Computed values

Compound, Symmetry, System, Method, Remark, Result
bare (110) surface of GaAs, -, "etch step *GaBr + Br2(g) → *GaBr-Br + Br (on 1 As), where Br is shared with Ga (Br2 splitting its Br-Br bond; once the site has reacted with 1 Br2), 1.35 nm² cell", r2SCAN+rVV10, not checked against measurements; a barrierless path may exist; a higher saddle may lie on the way; a lower path may exist; the molecule first splits at other atoms; the saddle covers only a later part of the step, activation energy relative to the start of the reaction path 0.78 eV; relative TS energy (separated reactants = 0) -1.48 eV
sapphire (Al2O3), -, "substitutional Pt impurity at the Al site, charge -3, Pt relaxed off the site, no free-carrier scattering, averaged over directions", HSE06 (partly with r2SCAN force constants) + T-matrix and Boltzmann transport, "the same calculation in r2SCAN missed its lab check on dopants that give free carriers; the defect's scattering is probably a little low; may not be converged in the phonon mesh; rough, as it's largely extrapolated to long waves", lattice part of the thermal conductivity at 300 K with 1 × 10²¹ defects per cm³ 6.65 W/m-K
breakdown of CHCCHCHCO already adsorbed on iridium (100) into CHCHCCH* and CO*, -, -, harmonic transition-state theory on optB88-vdW//rev-vdW-DF2, the same calculation in rev-vdW-DF2 missed its lab check on barriers, "log₁₀ of the forward rate constant k_f (s⁻¹) at 200 °C 9.5; log₁₀ of the forward rate constant k_f (s⁻¹) at 300 °C 10.2; log₁₀ of the forward rate constant k_f (s⁻¹) at 400 °C 10.7; log10 of the reverse rate coefficient in s⁻¹ per surface site at 300 °C, for unit coverages of the reacting species 1.3"
3C-GaP, -, "substitutional Sb impurity at the Ga site, charge -1, spin 1/2, about C3v symmetry, nucleus: Ga with 4 P at 2.35 to 2.37 Å, 3.29 Å from the atom with the most spin, mean of 3 alike", HSE06, the isotropic part lacks core polarization, ⁶⁹Ga A-tensor eigenvalue of least magnitude -20.5 MHz; ⁶⁹Ga principal hyperfine coupling constant (second largest in magnitude) -25.5 MHz; largest-magnitude principal value of the ⁶⁹Ga hyperfine tensor -27.3 MHz
amorphous Ga2O3 (a-Ga2O3), -, "O atom (bonded to 3 Ga; 2.41 Å from the defect) at interstitial H (charge +1; as a hydroxyl; nearest metals Ga at 2.3 Å, Ga at 2.6 Å, Ga at 2.7 Å, Ga at 2.7 Å and Ga at 2.9 Å)", r²SCAN, "not checked against measurements; a learned potential made the glass; without the cell's charged background, about 0.2 eV higher per unit of positive charge; with the core hole its sign may differ", O 1s XPS binding energy shift (initial-state approximation) referenced to the mean of all O sites in the defect-free film -0.43 eV; initial-state ΔBE(O 1s) vs. the same atom without the defect 0.20 eV
InN(000-1) surface with hydrogen adatoms, -, "reaction H* + H* → H2(g) (recombinative desorption) at two neighbouring top atoms (N-H and N-H), H on three top atoms in four, 1.30 nm² cell", RPBE//r2SCAN+rVV10, r2SCAN+rVV10 missed its lab check on barriers; a spin crossing wasn't calculated, E_act 4.78 eV
Ia-3 In2O3 containing 1.9×10²¹ Br atoms/cm³ in place of 4.17% of the O atoms, -, "periodic array of neutral dopants, at the undoped r2SCAN lattice, no spin-orbit coupling", r²SCAN, not checked against measurements, energy shift upon doping of the lowest component of the split valence band maximum -0.078 eV; SW of the lowest VBM sublevel 9 %; change in energy with doping of the next-to-lowest level arising from valence band edge splitting -0.030 eV; spectral weight of the second-lowest sublevel of the split valence band edge 62 %; doping shift of the third-lowest level of the split valence-band edge 0.070 eV; spectral weight of the third-lowest level of the split top of the valence band 9 %
a-In-Ga-O (cation ratio In:Ga = 1:1), -, "O atom (neighbours Ga at 1.87 Å (which has 5 O), In at 2.13 Å (6 O), In at 2.20 Å (6 O), In at 2.31 Å (6 O)), defect-free, quenched sample 7, 1 eV broadening, energy scale calibrated to ZnO's measured peak", r2SCAN with half a core hole, such values missed their lab check; a learned potential made the glass, "E_onset (O K-edge, σ = 0.25 Mb) 532.09 eV; centroid energy of the O K-edge absorption spectrum between 528 and 548 eV 539.01 eV; O K-edge XANES peak energy (peak 1 of 3) 534.0 eV; O K-edge absorption peak energy (2nd of 3 peaks) 537.5 eV; oxygen K-edge NEXAFS peak position (3rd peak out of 3) 540.1 eV"
nitrogen on the oxygen site near the interface of a-HfO2 on a-In3GaZn2O8, -, "0.5 Å into the amorphous HfO2 from interface 1, at a site bonded to 2 Hf + 1 In + 1 Zn", HSE06, one site in one model; includes a wider rearrangement of the stack; not converged with the cell's size; this method missed its lab check, "vertical transition level relative to the a-In3GaZn2O8 valence band maximum, q = +5 → +4 2.57 eV; Franck-Condon shift in the final state of the +5 → +4 charge transition 1.43 eV; vertical transition level relative to the a-In3GaZn2O8 valence band maximum, q = +4 → +5 -0.16 eV; Franck-Condon shift in the final state of the +4 → +5 charge transition 1.30 eV; configuration coordinate displacement ΔQ for the +5/+4 transition 3.8 amu^½ Å"
Hf at an Mo site in a-MoN, -, mean over sites, r²SCAN, not checked against measurements; a learned potential made the glass; some hops differ from the host atom's; sites were chosen for an easy hop of the host's atom, "E_bind to an adjacent Mo vacancy (> 0 for attraction) 0.43 eV; ΔE_a vs Mo self-diffusion, vacancy hop (barrier difference − binding) -0.86 eV"
(101) surface of α-cristobalite SiO2 with a single-silanol density of 4.9 nm⁻², -, "surface O atom (bonded to H and Si, and to Hf of the adsorbate; level with the adsorbate-free surface's top heavy atom) beside the adsorbed product of the step O-HfCl3* + Me2NNH2 → O-HfCl2(NHNMe2)* + HCl (earlier: HfCl4 binds at O-H and loses Cl as HCl), coverage 0.61 per nm²", r2SCAN+rVV10, the product may have lower forms, O-H bond distance 0.97 angstrom; O-Si bond distance 1.66 angstrom; substrate–adsorbate bond distance d(O–Hf) 2.40 angstrom
TaN, "P-62m, hexagonal", Li at an interstitial site, RPBE on r2SCAN geometries, not checked against measurements; may not be converged with the cell's size, E_sol(Li) vs. bulk Li 4.75 eV
4H-SiC, -, "defect pair of a substitutional Mg impurity at the Si site and a substitutional vanadium impurity at the Si site, 4H polytype, charge -2, C1 symmetry, local vibrational mode: the highest of 4, mostly of atoms other than the defect's Mg, in a phonon gap", r²SCAN, "its lab check passed, but had no case like this", harmonic vibrational frequency 707 cm⁻¹; harmonic wavenumber ν̃ of the ²⁶Mg-labelled defect (²⁶Mg replacing ²⁴Mg) 706 cm⁻¹
the aqueous cleavage of the W-N bond of WO2(OH)-NHWO2OH (a cluster model of the oxidised surface of a nitride of W) by acid hydrolysis with H3O⁺, -, "3 further explicit waters, etchant at 1 mol/L, hydrolysis", LC-ωPBE-D3(BJ)/SMD//B3LYP-D4, "this method missed its lab check; the change with temperature is unreliable; the metal has fewer neighbors than in many solids, so may react far more easily than its film; the metal may hold too few waters; ωB97M-V's barriers on metals are below measured ones; forms with a further bridge, which can be much lower, were left out", "log₁₀(k_TST/s⁻¹) per bond (80 °C, [etchant] = 1 M) 6.1; log₁₀(k_TST/s⁻¹) per bond (160 °C, [etchant] = 1 M) 7.2"
amorphous In-Ga oxide (In:Ga = 1:5), -, "O atom (bonded to 3 Ga; 2.87 Å from the defect) at an O vacancy holding one H (charge +1; as H on metal; the missing O was bonded to 3 Ga; nearest metals Ga at 1.9 Å, Ga at 2.1 Å, Ga at 2.4 Å, Ga at 3.4 Å and Ga at 3.6 Å)", LAK on r2SCAN geometries, such values missed their lab check; a learned potential made the glass; includes a lasting rearrangement of the glass, nuclear quadrupole coupling constant C_Q of ¹⁷O 3.51 MHz
bare In0.5Ga0.5As(110) surface, -, "surface Ga atom (bonded to 3 As, and to O of the adsorbate; 0.6 Å below the adsorbate-free surface's top heavy atom) beside intact adsorbed H2O2, coverage 0.69 per nm²", HSE06 ΔSCF on r2SCAN+rVV10 geometries, "its lab check passed, but had no case like this; the alloy is an ordered stand-in; at best metastable, as a reacted form is lower", ΔE_B(Ga 2p3/2) relative to the substrate line 0.17 eV